{"compound": "oxidation of the Al–As bond in the AlAs cluster model AlCl2(H2O)-AsH2 by Br2 in aqueous solution", "system": "3 further explicit waters, etchant at 1 mol/L, multistep oxidation", "method": "B3LYP-D4/C-PCM", "remark": "this method missed its lab check; rough, as its top isn't a saddle; the metal has fewer neighbors than in many solids, so may react far more easily than its film; the metal may hold too few waters; ωB97M-V's barriers on metals are below measured ones", "G(top) − G(bottom) at 25 °C for the two points that set the ωB97M-V barrier [kJ/mol]": 1.0}
{"compound": "3C-SiC", "space_group": "F-43m", "system": "Au on Si's site, 3C polytype, charge +1, spin 1, about C1 symmetry, nucleus: C with 3 Si at 1.86 to 1.87 Å and 1 Au at 2.12 Å, with the most spin", "method": "r2SCAN on HSE06 geometries", "remark": "the ground state is unsure; in a test radical the isotropic part was over 25% off the all-electron value", "isotropic HFCC for ¹³C [MHz]": 30.6, "axial component b of the carbon-13 hyperfine tensor (A∥ = a + 2b) [MHz]": 17.2}
{"compound": "germanium (Ge)", "system": "Ti_i, at the measured lattice, charge +1, spin 3/2, about Td symmetry, nucleus: Ge with 4 Ge at 2.43 to 2.52 Å and 1 Ti at 2.57 Å, 2.57 Å from the atom with the most spin, mean of 4 alike", "method": "DD-PBE0 on HSE06 geometries", "atomic spin population (Voronoi partitioning) [electrons]": 0.049}
{"compound": "β-Si3N4(10-10) (NH2: 4.5 nm⁻², NH: 4.5 nm⁻²)", "system": "etch step (*N)2SiF2 + HF(g) + HF(g) → (*N)SiF3 + *NH + HF(g) (HF breaking the Si-N back bond, with a second HF as the proton's relay; once the site has reacted with 1 HF), 1.32 nm² cell", "method": "RPBE//r2SCAN+rVV10", "remark": "r2SCAN+rVV10 missed its lab check on barriers; a higher saddle may lie on the way", "transition state energy ETS referenced to the free reactants [eV]": 0.93, "Ea,rev (from adsorbed products) [eV]": 1.83}
{"compound": "amorphous-phase In2O3", "system": "O atom (neighbours In at 2.10 Å (which has 4 O), In at 2.14 Å (6 O), In at 2.17 Å (5 O), In at 2.52 Å (6 O); 2.51 Å from the defect) at an O vacancy with one H 3.3 Å away (charge 0; as H on metal; the missing O was bonded to 3 In; the metals nearest to the vacant site are In at 1.6 Å, In at 2.1 Å, In at 2.4 Å, In at 3.1 Å and In at 3.8 Å)", "method": "LAK on r2SCAN geometries", "remark": "a learned potential made the glass; this form is never the stable one in HSE06", "s-channel spin population in the atom's projector augmented-wave sphere [electrons]": 0.007, "np↑ − np↓ within the atomic PAW sphere [electrons]": 0.060}
{"compound": "a shorted capacitor of polar (Pca21) HfO2 (111) between Ru(0001) electrodes", "system": "6 cation planes thick, hcp Ru strained to fit the film, abrupt single-domain model, polarization counted from cubic fluorite, with 1/2 H added for each outermost cation at its top interface, polarized away from the top interface", "method": "RPBE on r2SCAN+rVV10 geometries", "remark": "not checked against measurements", "Ez in the film (+z along the out-of-plane polarization) [MV/cm]": 0.4}
{"compound": "CH3CH2I adsorbed on Mo(110) already carrying 4.5 N(CH3)2 adsorbates per square nanometre", "system": "1.12 nm² cell", "method": "optB88-vdW//rev-vdW-DF2", "remark": "the same calculation in rev-vdW-DF2 missed its lab check on clean surfaces; the program warned about an electronic state; the layer rearranges into a higher form than its reference, and a lower one may exist", "E_ads (negative if bound) [eV]": -0.72, "ΔΔE_ads vs. clean surface (positive = weaker binding) [eV]": 0.69}
{"compound": "amorphous In-Ga oxide (In:Ga = 3:1)", "system": "O atom (bonded to 3 In; 2.37 Å from the defect) at an O vacancy with one H 2.3 Å away (charge -1; as H on metal; the missing O was bonded to 3 In; the metals nearest to the vacant site are In at 1.3 Å, In at 2.0 Å, In at 2.5 Å, In at 3.7 Å and In at 3.8 Å)", "method": "r2SCAN", "remark": "such values missed their lab check; a learned potential made the glass; the structure isn't a minimum in HSE06; it may ionize in a larger cell; metals trap two of the electrons, and in HSE06 such forms are almost never as stable as charge +1", "NQCC C_Q for ¹⁷O [MHz]": 3.78, "quadrupolar asymmetry": 0.58}
{"compound": "reaction HCOOH* → HCO* + OH* on Ru(10-15) precovered with 2.4 Me-amd per nm²", "system": "1.69 nm² cell, Me-amd: N,N'-dimethylacetamidinate", "method": "harmonic transition-state theory on r2SCAN+rVV10//rev-vdW-DF2", "remark": "the same calculation in rev-vdW-DF2 missed its lab check on clean surfaces' barriers; any barrier to entering the layer is left out", "log10(sr) at 300 °C, with sr the reactive sticking coefficient without blocking by the layer": 0.0}
{"compound": "magnesium oxide (MgO)", "system": "Al_Mg-B_Mg, charge +1, Cs symmetry, local vibrational mode: the 2nd highest of 3", "method": "HSE06 at r2SCAN's lattice", "remark": "its lab check passed, but had no case like this", "harmonic frequency ω [cm^-1]": 800}
{"compound": "α-quartz GeO2", "space_group": "P3121", "system": "Al on Ge's site next to F on O's site, charge -1, spin 1/2, about C1 symmetry, nucleus: F with 1 Al at 1.73 Å, part of the defect, 2.29 Å from the atom with the most spin", "method": "r2SCAN on HSE06 geometries", "remark": "this charge is never the stable one", "atomic spin population (Voronoi partitioning) [electrons]": 0.117}
{"compound": "ordered Hf0.5Zr0.5O2", "space_group": "Pc, monoclinic", "system": "Ag_Hf, polar orthorhombic phase, Hf and Zr in alternate (001) planes, charge 0, spin 1/2, about C1 symmetry, nucleus: Zr with 7 O at 2.02 to 2.27 Å, 2.1 Å from the atom with the most spin", "method": "r2SCAN on HSE06 geometries", "remark": "not checked against measurements; the sign means little, as η is near 1", "CQ(⁹¹Zr) [MHz]": -29.8}
{"compound": "amorphous In-Ga-Zn oxide (In:Ga:Zn = 2:3:1)", "system": "In atom (bonded to 5 O at 2.03 to 2.38 Å), defect-free, quenched sample 4", "method": "r2SCAN with semicore states", "remark": "such values missed their lab check, which had only other elements; a learned potential made the glass", "indium-115 quadrupolar coupling C_Q [MHz]": -320}
{"compound": "polar Pca2₁ Hf0.5Zr0.5O2 with cation-site fractions of 6.25% Mg and 6.25% W", "system": "stress-free, one quasi-random Hf14Zr14Mg2W2O64 cell, single domain, axis 1 the long one and 3 along the polarization as counted from fluorite", "method": "HSE06", "remark": "not checked against measurements", "piezoelectric constant e33 [C m⁻²]": -1.57, "piezoelectric constant e31 [C m⁻²]": -2.76, "piezoelectric constant e32 [C m⁻²]": -1.70, "piezoelectric constant e15 [C m⁻²]": -0.46, "piezoelectric constant e24 [C m⁻²]": 0.55}
{"compound": "OH-terminated α-Al2O3(0001) with a bridging-OH coverage of 15.3 per nm²", "system": "reaction O-H* + Ni(iPr-amd)2 → O-Ni(iPr-amd)* + HiPr-amd (first ligand exchange; iPr-amd = N,N'-diisopropylacetamidinato), 1.37 nm² cell", "method": "transition-state theory on rev-vdW-DF2//r2SCAN+rVV10", "remark": "r2SCAN+rVV10 missed its lab check on barriers; a higher saddle may lie on the way; a spin crossing wasn't calculated; crowded by its periodic images; the products lie above the transition state", "log10 of the surface reaction rate constant in s⁻¹, starting from the adsorbed state, at 100 °C": -3.6, "log10 of the surface reaction rate constant in s⁻¹, starting from the adsorbed state, at 200 °C": -0.1, "log10 of the surface reaction rate constant in s⁻¹, starting from the adsorbed state, at 300 °C": 2.3, "log10 of the surface reaction rate constant in s⁻¹, starting from the adsorbed state, at 400 °C": 3.9}
{"compound": "tungsten (W)", "space_group": "Im-3m, cubic", "system": "randomly distributed Ar_W substitutional defects, 6.0 per 100 lattice sites", "method": "r2SCAN on PBEsol geometries", "DOS at EF [states/(eV atom)]": 0.46}
{"compound": "C11b-MoSi2 (112)[1-10] STGB with interstitial O", "system": "one solute atom per 0.82 nm²", "method": "PBEsol", "remark": "not checked against measurements", "most negative segregation energy from an interstitial site in bulk MoSi2 (negative if segregation is favoured) [eV]": -1.81}
{"compound": "nickel (Ni)", "space_group": "Fm-3m, cubic", "system": "isolated 0.49 nm thick (110) slab, 4 atomic layers", "method": "RPBE on rescaled PBEsol geometries", "largest local magnetic moment on any atom [μ_B]": 0.77, "lowest site magnetic moment (largest moment taken as positive) [μ_B]": 0.68, "net total of the atom-resolved magnetic moments (4-atom cell) [μ_B]": 2.90}
{"compound": "a free-standing (101) film of 6 cation layers cut from tetragonal (P42/nmc) Hf0.5Zr0.5O2", "system": "indexed on a 3.6 × 3.6 × 5.2 Å cell, Hf and Zr in alternate planes, with 2 H2O taken up on each face, doped with 1 Ge for Hf per 45 Å² cell, dopants in the middle layers", "method": "LDA on r2SCAN+rVV10 geometries", "remark": "not checked against measurements", "E_sol (from rutile GeO2, releasing m-HfO2) [eV per Ge]": 0.140}
{"compound": "SiH3CH3* dissociation to SiH2CH3* + H* on the (10-12) face of Si-terminated NbSi2 carrying 3.9 N(CH3)2 per nm²", "system": "1.53 nm² cell", "method": "optB88-vdW//rev-vdW-DF2", "remark": "the same calculation in rev-vdW-DF2 missed its lab check on clean surfaces' barriers; an adsorbed state may be short-lived; the layer rearranges into a higher form than its reference, and a lower one may exist", "forward activation barrier from the adsorbed reactant [eV]": 0.47}
{"compound": "TaB2", "space_group": "P6/mmm", "system": "Na migration by the vacancy mechanism, on Ta's site, paired with a vacancy of Ta", "method": "PBEsol on r2SCAN geometries", "remark": "the same calculation in r2SCAN missed its lab check; a structure wasn't relaxed in its final electronic state", "activation energy for diffusion with a frozen-in vacancy concentration [eV]": 6.90}
{"compound": "Si(100)-(2×1)-H with singly H-terminated dimer atoms", "system": "reaction Si-H* + Sb(OEt)3 → Si-Sb(OEt)2* + EtOH (ligand exchange on a hydrogen-ended surface), 1.18 nm² cell", "method": "transition-state theory on rev-vdW-DF2//r2SCAN+rVV10", "remark": "not checked against measurements", "log10 of the surface reaction rate constant in s⁻¹, starting from the adsorbed state, at 100 °C": 2.1, "log10 of the surface reaction rate constant in s⁻¹, starting from the adsorbed state, at 200 °C": 4.3, "log10 of the surface reaction rate constant in s⁻¹, starting from the adsorbed state, at 300 °C": 5.8, "log10 of the surface reaction rate constant in s⁻¹, starting from the adsorbed state, at 400 °C": 6.8}
{"compound": "amorphous indium gallium zinc oxide with an atomic ratio of In:Ga:Zn = 2:1:2", "system": "Ga atom (bonded to 4 O; 3.47 Å from the defect) at interstitial H (charge +1; as a hydroxyl; nearest metals Zn at 2.5 Å, Ga at 2.5 Å, Zn at 2.5 Å, In at 2.7 Å and In at 2.7 Å)", "method": "LAK on r2SCAN geometries", "remark": "such values missed their lab check; a learned potential made the glass; includes a lasting rearrangement of the glass", "⁷¹Ga C_Q [MHz]": 29.4}
{"compound": "rhombohedral BaTiO3", "space_group": "R3m", "system": "interstitial Cr, with the pure elements as reservoirs", "method": "HSE06", "remark": "a lower state may be missing; an unsure finite-size correction; a hybrid suits this metal reservoir poorly; not checked against measurements", "formation energy at the VBM for charge state +6 [eV]": -6.61}
{"compound": "gas-phase oxidative addition Ir(EtCp) + SiHCl3 → IrH(SiCl3)(EtCp)", "method": "ωB97X-D3(BJ)", "remark": "an atom bridges the metal and another atom in the product", "interatomic distance of the former Si–H bond in the product [angstrom]": 2.47, "product Mayer bond order for the broken silicon–hydrogen bond": 0.10, "length of the newly formed Ir–Si bond in the product [angstrom]": 2.22, "Mayer bond order between the newly bonded Ir and Si atoms in the product": 1.09, "length of the newly formed Ir–H bond in the product [angstrom]": 1.60, "Mayer bond order between the newly bonded Ir and H atoms in the product": 0.84}
{"compound": "amorphous SiO2 with an OH coverage of 4.1 nm⁻²", "system": "etch step (*O)2SiF2 + HF(g) + NH3(g) → (*O)SiF3 + *OH + NH3(g) (HF breaking the Si-O back bond, with NH3 as the proton's relay; once the site has reacted with 1 HF), at a site where one Si atom starts bonded to F at 1.57, F at 1.57, O at 1.61, O at 1.61 Å, 1.45 nm² cell", "method": "transition-state theory on ωB97M-V//r2SCAN+rVV10", "remark": "r2SCAN+rVV10 missed its lab check on barriers; one patch of a glass that a learned potential made; one site of one small amorphous model; the products lie above the transition state; the surface is metastable, as it has a lower form", "log10 of the surface reaction rate constant in s⁻¹ at 25 °C, from the adsorbed state": 3.4, "log10 of the surface reaction rate constant in s⁻¹ at 250 °C, from the adsorbed state": 7.5, "log10 of the surface reaction rate constant in s⁻¹ at 600 °C, from the adsorbed state": 9.7}
{"compound": "second transition state for Zn–Te bond cleavage in Zn(OH)(H2O)2-TeH (ZnTe cluster model) by H3PO4 in aqueous solution", "system": "3 further explicit waters, etchant at 1 mol/L, a path on which the metal first binds the new group; at this point: Zn-Te breaks", "method": "ωB97M-V/SMD//B3LYP-D4", "Wiberg bond index of the Zn–Te bond to the leaving group": 0.05, "IAO atomic charge at the Zn centre [e]": 1.56, "IAO atomic charge on the departing Te atom [e]": -0.72}
{"compound": "near-interfacial In vacancy in the Al2O3/In0.5Ga0.5As(001) heterostructure (As-terminated substrate)", "system": "2.3 Å into the In0.5Ga0.5As from interface 2, the lower As-terminated (001) face of In0.5Ga0.5As against Al2O3, at a site bonded to 4 As", "method": "HSE06", "remark": "one site in one model; the defect moves or rebonds away from this site; this method missed its lab check", "defect effective U parameter centered on charge state 0 [eV]": 0.00}
{"compound": "a free-standing (10-10) film of 6 cation layers cut from wurtzite (P63mc) ZnO", "system": "2×1 cell, bare, doped with 1 Ga for Zn and 1 N for O per 34 Å² cell, dopants in the outermost cation layer", "method": "one-shot HSE06 on r2SCAN+rVV10 orbitals and geometries", "remark": "not checked against measurements; the k-mesh can miss a band edge", "depth of the valence band maximum below the vacuum level of the face near the dopants [eV]": 6.62, "E_vac − E_VBM at the far surface [eV]": 6.96, "electron affinity χ on the dopant side [eV]": 4.17, "EA (far face) [eV]": 4.51, "calculated bandgap (counting any surface states) [eV]": 2.44}
{"compound": "zirconium silicate (ZrSiO4)", "space_group": "I41/amd, tetragonal", "system": "Er_Si", "method": "DD-RSH-CAM", "remark": "this charge state isn't settled", "distance between Er and its nearest neighbor O in the +3 charge state [angstrom]": 2.00, "Δr(Er) from the lattice site, q = +3 [angstrom]": 1.56, "distance between Er and its nearest neighbor O in the +2 charge state [angstrom]": 2.03, "Δr(Er) from the lattice site, q = +2 [angstrom]": 1.40, "distance between Er and its nearest neighbor O in the -1 charge state [angstrom]": 2.00, "Δr(Er) from the lattice site, q = -1 [angstrom]": 0.01}
{"compound": "wurtzite AlN", "space_group": "P63mc", "system": "Co on Al's site, charge 0, spin 2, about Cs symmetry, nucleus: Al with 4 N at 1.88 to 1.90 Å, 3.12 Å from the atom with the most spin, mean of 2 alike", "method": "r2SCAN on HSE06 geometries", "remark": "the isotropic part lacks core polarization", "isotropic ²⁷Al HFCC [MHz]": 1.30, "axial part b of the aluminum-27 hyperfine interaction (A∥ = A_iso + 2b) [MHz]": 0.65}
{"compound": "gas-phase ion-pair formation e⁻ + Hf(NMe2)3(OSiH3) → Hf(NMe2)3⁺ + SiH3O⁻ + e⁻", "method": "B2GP-PLYP-D3(BJ)//ωB97X-D3(BJ)", "remark": "not checked against measurements", "thermodynamic threshold (T = 0 K) [eV]": 8.28}